Calculated properties

Calculations on KNaPt3Cu [R3m] with DFT (r2SCAN) yield a formation enthalpy of -0.24 eV per atom.
Calculations on LiBeBO<sub>3</sub> [No. 20] with DFT (r2SCAN) yield a formation enthalpy of -2.64 eV per atom.
With DFT (r2SCAN), we obtain for LiTlO<sub>2</sub> [No. 141] a formation enthalpy of -1.24 eV per atom.
With DFT (r2SCAN), we obtain for Zr<sub>2</sub>RhIrSn<sub>2</sub> [No. 115] a formation enthalpy of -0.81 eV per atom.